DFT results

## NbB2 (space group P6/mmm), Ag diffusion via vacancies, on Nb's site, paired with a vacancy of Nb
optB86b-vdW on r²SCAN geometries results
remark: not checked against measurements
solute–vacancy binding enthalpy at 0 K (positive when the pair is bound): 0.04 eV

## amorphous mixed oxide of indium, gallium and zinc in the atomic proportions 1:3:2, Ga atom (bonded to 4 O; 2.65 Å from the defect) at interstitial H (charge +1; as a hydroxyl; nearest metals Ga at 2.3 Å, Zn at 2.4 Å, Zn at 2.4 Å, Ga at 2.7 Å and Zn at 2.7 Å)
DFT (r2SCAN) results
remark: not checked against measurements; a learned potential made the glass; without the cell's charged background, about 0.2 eV higher per unit of positive charge; with the core hole its sign may differ
initial-state ΔBE(Ga 1s) vs. the Ga mean in the defect-free film: 0.12 eV
initial-state chemical shift of the Ga 1s XPS binding energy from the same atom's defect-free value: 0.24 eV